Task: estimate the r²SCAN+rVV10 result for a (10$\bar{1}$0)-oriented hexagonal Pb$_4$Bi$_3$ surface [P6$_3$/m].
Answer: work function φ 4.08 eV

Task: estimate the DFT (PBEsol) result for a (1 0 1)-oriented tetragonal HfNb$_4$Mo surface [P4/mmm].
Answer: work function φ 3.73 eV